DFT results

According to r2SCAN+rVV10, the reaction [C4H9S]* + TaCl5 → Cl* + [C4H9S]TaCl4* at a full inhibitor layer of butanethiol (bound by BuSH → C4H9S* + ½ H2; 5.9 per nm²), less one molecule per cell, on bare Mo(110) (1.54 nm² cell) has a reacting Ta-S distance at the transition state of 2.47 Å, a reacting Ta-Cl distance at the transition state of 2.91 Å, a reacting Cl-Mo distance at the transition state of 3.41 Å and a reacting S-Mo distance at the transition state of 3.71 Å.